First-principles data

AuSiTh [P-6m2]
functional: DFT-r2SCAN
magnetic moment: 0.00 μB/atom

FLiRaS [P4/nmm]
functional: DFT-r2SCAN
density: 5.55 g/cm³
energy above competing phases: 37 meV/atom
cohesive energy: 4.40 eV/atom